DFT results

Q: What does PBEsol give for the (010) surface of BaCu2P4 (space group Fddd) (7.5 Å film)?
A: The E<sub>vac</sub> − E<sub>CBM</sub> is 3.3 eV.

Q: What does PBEsol give for a slab cut parallel to the (100) plane of Fr<sub>2</sub>SnI<sub>4</sub> (about 12 Å thick (on the ordered crystal's own axes))?
A: The cell length a is 6.139 Å, the b is 19.17 Å, the average nearest-neighbor distance is 3.266 Å and the geometric thickness (center to center of the outermost atoms) is 9.411 Å.

Task: estimate the PET-MAD-S 1.6 (machine-learned potential) result for Hf<sub>Y</sub> in orthorhombic YPtSi (space group Pnma, no. 62) (1 in 8).
Answer: ΔE<sub>sub</sub> 0.7 eV

Q: What does PET-OMat-S (machine-learned potential) give for the (10-10) surface of Mg3La3AuIn2 (space group P-62m) (19.9 Å film)?
A: The surface energy is 0.9 J/m².

Task: estimate the PBEsol result for Sr<sub>Bi</sub><sup>0</sup> in tetragonal Sr<sub>2</sub>Sc<sub>2</sub>Bi<sub>2</sub>S (space group I4/mmm, no. 139) (35-atom cell, from the pure elements).
Answer: E<sub>form</sub> 4.0 eV

Q: What does r²SCAN give for a neutral Au vacancy in Ti5Au2Al (space group I4/mmm) (32-atom cell, from the pure elements)?
A: The E<sub>form</sub> is 2.1 eV.

Task: estimate the WC result for V<sub>Cl</sub><sup>0</sup> (site 1 of 2) in tetragonal Cs<sub>2</sub>NiCl<sub>5</sub> (space group I4mm, no. 107) (32-atom cell) (remark: doubtful: the moment doesn't fit the electron count, so bands are partly filled on this k-mesh).
Answer: cell spin magnetic moment 3.425 Bohr magnetons and largest single-site spin moment (m<sub>max</sub>) 0.768 Bohr magnetons

Task: estimate the HSE12 result for Al2GaInP4(100) (space group I-42m) (thickness t = 8.4 Å).
Answer: E<sub>vac</sub> − E<sub>CBM</sub> 4.0 eV